First-principles data

crystal & space group & case & theory & density of electronic states g(E) within roughly 0.2 eV on either side of the Fermi level [states/eV per atom] \\
\hline
(100) V2WSi2 surface & P4/mbm & 12.9 Å thick film & hybrid DFT (HSE06) & 0.312 \\